First-principles data

Compound & Symmetry & Case & Functional & Remark & Result \\
\hline
YHo3N4 & Pm-3m & - & PET-OMat-S (machine-learned potential) & - & shear modulus (VRH average) 123.9 GPa; modulus of elasticity (Hill average) 294.4 GPa; frequency of the highest optical mode at Γ in the computed cell 429.9 cm^-1; energy of mixing ΔE$_{mix}$ (reference states: HoN and YN, both in space group Fm-3m) 0.378 meV/atom; VRH Poisson's ratio 0.188; polycrystalline longitudinal sound velocity 5.945 km s⁻¹ \\
Co2Ag & I4/mmm & - & PET-OMat-S (machine-learned potential) & without LO-TO splitting & highest-frequency Γ mode without LO–TO splitting 241 cm^-1 \\
NbSSe & R3m & sheet, 2 layers & PBE+D3(BJ) & doubtful & work function Φ 5.87 eV \\
LaSbTe(100) & P4/nmm, no. 129 & 11.1 Å film & PBE & - & work function Φ 4.36 eV \\